Calculated properties

## rhombohedral AlB4NP4 (R3m, no. 160), at 5 GPa
GGA-PBEsol results
calculated VBM–CBM gap: 0.00 eV